Computed values

When C-site Sc in beta-SiC is calculated with DD-RSH-CAM, the distance between Sc and its nearest neighbor C in the +1 charge state is 2.13 Å and the displacement of Sc from the lattice site in charge state +1 is 1.35 Å.